DFT results

compound; symmetry; theory; λ
Pt3SrAs; P4mm, #99; linear response in PBEsol; 1.00
Ti2AsSe; P-6m2, #187; linear response in PBEsol; 0.34
PtPd2Ti; I4/mmm, #139; linear response in PBEsol; 0.13
AlGaLa; P-6m2, #187; linear response in PBEsol; 0.52
CuNb4Si; P4/mcc, #124; linear response in r2SCAN; 0.66
Li5H; R-3m, #166; linear response in PBEsol; 0.59
PtTl2; I4/mcm; linear response in r2SCAN; 0.79
AlMg2B6; P6/mmm, #191; linear response in PBEsol; 0.41
tetragonal zirconium dihydride; -; linear response in PBEsol; 0.19
Ir2BaP2; I4/mmm, #139; linear response in PBEsol; 0.56
Pb7NaS8; P4/mmm, #123; linear response in r2SCAN; 0.61
Ir2GeSi; Pmc21; linear response in r2SCAN; 2.03